## ZrTi3O8 [Pm], neutral O interstitial, 24-atom cell, from the pure elements
DFT-PBEsol results
formation energy: 0.62 eV

## PbSb2O6-type SrSb2O6 [No. 162], neutral antimony-site vacancy, 27-atom cell, from the pure elements
RPBE results
remark: doubtful: it includes the strain energy of another functional's geometry
formation energy: 10.75 eV

## GeSi8C3 [P3m1], neutral Si vacancy (site 6 of 8), 36-atom cell, from the pure elements
MS2 results
remark: doubtful: it includes the strain energy of another functional's geometry
formation energy: -1.60 eV

## ScGaAl2O6 [No. 8], neutral aluminum-site vacancy (site 1 of 2), 30-atom cell, from the pure elements
DFT-PBEsol results
formation energy: 12.65 eV

## In2GaP3 [No. 156], neutral indium-site vacancy (site 1 of 2), 24-atom cell, from the pure elements
DFT-PBE results
remark: doubtful: it includes the strain energy of another functional's geometry
formation energy: 3.41 eV

## IrO2 [No. 136], neutral iridium-site vacancy, 24-atom cell, O-rich
MACE-MPA-0 (machine-learned potential) results
formation energy: -0.01 eV

## cuprite (Cu2O), neutral copper-site vacancy, 24-atom cell, O-rich
r²SCAN+D3(BJ) results
formation energy: -0.01 eV

## ordered ZnS0.5Se0.5 [No. 115], neutral sulfur-site vacancy, under -1% of biaxial strain in the (001) plane, 32-atom cell, from the pure elements
DFT-PBEsol results
remark: doubtful: it includes the strain energy of another functional's geometry
formation energy: 3.86 eV

## wurtzite InN [P63mc], neutral N vacancy, 36-atom cell, N-rich
DFT (LDA) results
formation energy: 1.96 eV

## HfNb3Al2C2 [No. 156], neutral aluminum-site vacancy (next to 6 Al and 6 Nb), 32-atom cell, from the pure elements
rev-vdW-DF2 results
remark: doubtful: it includes the strain energy of another functional's geometry
formation energy: 3.14 eV

## NbWS4 [No. 187], neutral antisite niobium on the tungsten sublattice, 24-atom cell, from the pure elements
SevenNet-0 (machine-learned potential) results
remark: doubtful: it includes the strain energy of another functional's geometry
formation energy: -0.47 eV

## YAlO3 [R32], neutral H interstitial, 40-atom cell, from the pure elements
DFT-PBEsol results
formation energy: 2.00 eV

## PdAu [No. 166], neutral antisite palladium on the gold sublattice, 32-atom cell, Pd-rich
DFT (LDA) results
remark: doubtful
formation energy: 0.04 eV

## Al5P3As2 [Cm], neutral As vacancy (site 2 of 2), 30-atom cell, from the pure elements
WC results
remark: doubtful: it includes the strain energy of another functional's geometry
formation energy: 3.53 eV

## ordered Sn0.25Si0.75C [No. 215], neutral native tin interstitial, 32-atom cell, from the pure elements
MACE-MPA-0 (machine-learned potential) results
formation energy: 6.71 eV

## LuScTa2O8 [No. 3], neutral antisite scandium on the tantalum sublattice (site 2 of 2), 24-atom cell, from the pure elements
DFT-PBE results
remark: doubtful: it includes the strain energy of another functional's geometry
formation energy: 4.41 eV